Simulation summary

1. ZrTiRu in No. 129: r2SCAN field gradient Vzz (Zr) 1.05 ×10²¹ V/m², field gradient's asymmetry (Zr) 0.00, quadrupole coupling size (Zr) 4.45 MHz, highest NQR line (Zr) 1.34 MHz, field gradient Vzz (Ti) 0.65 ×10²¹ V/m², field gradient's asymmetry (Ti) 0.00
2. KLiTlF5 in C2/c: r2SCAN shifted to the HSE06 gap onset of direct absorption at 1 per μm 5.85 eV, theoretical onset above band gap 0.61 eV, onset of direct absorption at 10 per μm 6.16 eV, direct absorption at 589 nm 0.00 per μm, efficiency of an ideal solar cell 0.5 μm thick by direct absorption 0.0 %